Computed values

CaNiPb in #129 by HSE06 => ΔE_f -0.31 eV atom⁻¹
Mo2NbTaW8 in #8 by PBEsol (remark: doubtful: it relaxed to a cell whose proportions differ from the given one's by over 8%) => ΔE_f -0.06 eV atom⁻¹